Simulation summary

Task: estimate the r²SCAN+rVV10 result for Hf0.5Zr0.5O2:La (Pca2₁, 6.25% cation-site substitution, 1.56% of O sites vacant for charge balance) ((001) thin film under -1% epitaxial strain, equal biaxial, one Hf15Zr15La2O63 SQS supercell, single-domain, Cartesian 1 along the longest lattice vector of the polar cell, 3 along +P with fluorite as the zero of polarization) (remark: not checked against measurements).
Answer: piezoelectric constant e33 -1.25 C/m², piezoelectric constant e31 -1.22 C/m², piezoelectric constant e32 -1.75 C/m², piezoelectric constant e15 -0.16 C/m² and piezoelectric constant e24 0.70 C/m²

Task: estimate the DFT-r2SCAN result for polar orthorhombic (Pca21) ZrO2 with Ti on 12.5% of the cation sites ((111) film at 0% biaxial strain, one quasi-random Zr28Ti4O64 cell, single domain, axis 1 the long one and 3 along the polarization as counted from fluorite) (remark: not checked against measurements).
Answer: piezoelectric constant e33 -2.65 C/m², piezoelectric constant e31 -4.67 C/m², piezoelectric constant e32 -3.24 C/m², piezoelectric constant e15 -0.63 C/m² and piezoelectric constant e24 0.70 C/m²

Q: What does DFT-r2SCAN give for Hf0.5Zr0.5O2:Be (Pca2₁, 3.12% cation-site substitution, 1.56% of O sites vacant for charge balance) ((111) thin film under 0% epitaxial strain, equal biaxial, one Zr16Hf15BeO63 SQS supercell, single-domain, Cartesian 1 along the longest lattice vector of the polar cell, 3 along +P with fluorite as the zero of polarization) (remark: not checked against measurements)?
A: The piezoelectric constant e33 is -1.23 C/m², the piezoelectric constant e31 is -1.61 C/m², the piezoelectric constant e32 is -1.51 C/m², the piezoelectric constant e15 is -0.24 C/m² and the piezoelectric constant e24 is 0.67 C/m².

Task: estimate the DFT (LDA) result for polar orthorhombic (Pca21) HfO2 with La on 12.5% of the cation sites and W on 6.25% of the cation sites (stress-free, one quasi-random Hf26La4W2O64 cell, single domain, axis 1 the long one and 3 along the polarization as counted from fluorite) (remark: not checked against measurements).
Answer: piezoelectric constant e33 -1.80 C/m², piezoelectric constant e31 -1.65 C/m², piezoelectric constant e32 -1.23 C/m², piezoelectric constant e15 -0.12 C/m² and piezoelectric constant e24 0.71 C/m²

Q: What does DFT-r2SCAN give for polar orthorhombic (Pca21) HfO2 with Ba on 6.25% of the cation sites and compensating vacancies on 3.12% of the O sites ((001) film at +2% biaxial strain, one quasi-random Hf30Ba2O62 cell, single domain, axis 1 the long one and 3 along the polarization as counted from fluorite) (remark: not checked against measurements)?
A: The piezoelectric constant e33 is -2.21 C/m², the piezoelectric constant e31 is -3.87 C/m², the piezoelectric constant e32 is -2.64 C/m², the piezoelectric constant e15 is -1.03 C/m² and the piezoelectric constant e24 is -0.03 C/m².

Q: What does DFT-PBEsol give for wz-AlN:Mg,Si with 8.33% Mg and 8.33% Si as percentages of all cation sites ((0001) film, +2% biaxial strain, one Al40Mg4Si4N48 SQS, single-domain) (remark: not checked against measurements)?
A: The piezoelectric constant e33 is 2.01 C/m², the piezoelectric constant e31 is -0.52 C/m², the piezoelectric constant e15 is -0.21 C/m² and the piezoelectric constant e31,f of a clamped film is -1.27 C/m².

Task: estimate the DFT-r2SCAN result for wz-AlN:Mg,Hf with 8.33% Mg and 8.33% Hf as percentages of all cation sites ((0001) film, +1% biaxial strain, one Al40Mg4Hf4N48 SQS, single-domain) (remark: not checked against measurements).
Answer: piezoelectric constant e33 2.09 C/m², piezoelectric constant e31 -0.59 C/m², piezoelectric constant e15 -0.22 C/m² and piezoelectric constant e31,f of a clamped film -1.44 C/m²

Q: What does DFT (LDA) give for polar o-HfO2 co-doped on the cation sublattice with Al (6.25%) and Ta (6.25%) ((001) thin film under 0% epitaxial strain, equal biaxial, one Hf28Al2Ta2O64 SQS supercell, single-domain, Cartesian 1 along the longest lattice vector of the polar cell, 3 along +P with fluorite as the zero of polarization) (remark: not checked against measurements)?
A: The piezoelectric constant e33 is -1.54 C/m², the piezoelectric constant e31 is -1.77 C/m², the piezoelectric constant e32 is -1.51 C/m², the piezoelectric constant e15 is -0.28 C/m² and the piezoelectric constant e24 is 0.72 C/m².